Task: estimate the TM result for Ti₄MoCo₃ (P4/mmm, #123) (remark: doubtful: it includes the strain energy of another functional's geometry).
Answer: enthalpy of formation -0.3 eV atom⁻¹

Q: What does DFT-PBEsol give for Sc₂MnCuSi₄ (Amm2, #38)?
A: The enthalpy of formation is -0.5 eV atom⁻¹.

Task: estimate the hybrid DFT (HSE06) result for PdSnSe₄ (P2₁/c, #14) (remark: doubtful: it includes the strain energy of another functional's geometry).
Answer: enthalpy of formation -0.2 eV atom⁻¹

Task: estimate the PET-OMat-S (machine-learned potential) result for V₃PtB₄ (Pmmm, #47).
Answer: enthalpy of formation -0.7 eV atom⁻¹

Task: estimate the rev-vdW-DF2 result for TaW7 (Immm).
Answer: enthalpy of formation -0.1 eV atom⁻¹

Task: estimate the PET-MAD-S 1.6 (machine-learned potential) result for Ge₅S₂SeTe₂ (I4mm, #107).
Answer: enthalpy of formation -0.1 eV atom⁻¹

Task: estimate the DFT-PBEsol result for CrMo₂C₂ (R-3m, #166).
Answer: enthalpy of formation 0.0 eV atom⁻¹

Task: estimate the PET-MAD-S 1.6+D3(BJ) (machine-learned potential) result for SiH3BrClF (Pnma).
Answer: enthalpy of formation -0.6 eV atom⁻¹

Task: estimate the hybrid DFT (HSE06) result for Nb₂BiO₆ (C2/m, #12) (remark: doubtful: it includes the strain energy of another functional's geometry).
Answer: enthalpy of formation -2.2 eV atom⁻¹

Q: What does r2SCAN+rVV10 give for Hf2TiNi4Ge4 (Immm)?
A: The enthalpy of formation is -0.7 eV atom⁻¹.

Task: estimate the DFT (r2SCAN) result for LiCrTe₂ (R-3m, #166).
Answer: enthalpy of formation -0.6 eV atom⁻¹

Task: estimate the SevenNet-0 (machine-learned potential) result for Mg₂Ge₂S₃Se (C2/m, #12).
Answer: enthalpy of formation -0.7 eV atom⁻¹

Q: What does OFR2 give for Ca₃Zn₂Ga (P-3m1, #164) (remark: doubtful: it includes the strain energy of another functional's geometry)?
A: The enthalpy of formation is -0.3 eV atom⁻¹.

Task: estimate the MS1 result for LaY5Sb6 (C2/m) (remark: doubtful: it includes the strain energy of another functional's geometry).
Answer: enthalpy of formation -1.2 eV atom⁻¹

Q: What does r2SCAN+D3(BJ)-ATM+SOC give for Sr₂IrAl₂ (C2/m, #12) (remark: doubtful: it includes the strain energy of another functional's geometry)?
A: The enthalpy of formation is -0.4 eV atom⁻¹.

Task: estimate the RPA@r2SCAN result for NbAl3 (Pm-3m).
Answer: enthalpy of formation -0.3 eV atom⁻¹
When NbAl3 (I4/mmm) is measured, the formation enthalpy is -0.308 eV/atom (298 K).

Task: estimate the DFT (r2SCAN) result for FeAg9Zn2 (P4/mmm) (remark: doubtful: it includes the strain energy of another functional's geometry).
Answer: enthalpy of formation 0.1 eV atom⁻¹

Task: estimate the r2SCAN+D3(BJ) result for ordered VS₁.₅Se₀.₅ (P3m1, #156).
Answer: enthalpy of formation -1.0 eV atom⁻¹

Task: estimate the rVV10 result for OsS₂Br₁₂ (C2/m, #12).
Answer: enthalpy of formation -0.4 eV atom⁻¹

Q: What does hybrid DFT (HSE06) give for HgWO₄ (Cmcm, #63)?
A: The enthalpy of formation is -1.5 eV atom⁻¹.
In experiments on HgWO4 (C2/c), the formation enthalpy is -1.62 eV/atom (298 K).

Task: estimate the hybrid DFT (HSE06) result for ZrTiNi₂Ge₄ (P4mm, #99) (remark: doubtful: it includes the strain energy of another functional's geometry).
Answer: enthalpy of formation -0.5 eV atom⁻¹

Task: estimate the DFT-PBEsol result for CuVF₆ (R-3, #148).
Answer: enthalpy of formation -2.4 eV atom⁻¹

Q: What does PBEsol+D3(BJ) give for Cu4P3Se4 (P-1) (remark: doubtful: it includes the strain energy of another functional's geometry)?
A: The enthalpy of formation is 0.0 eV atom⁻¹.

Q: What does DFT (LDA) give for CsMnOsO₆ (P-31m, #162) (remark: doubtful: it includes the strain energy of another functional's geometry)?
A: The enthalpy of formation is -1.7 eV atom⁻¹.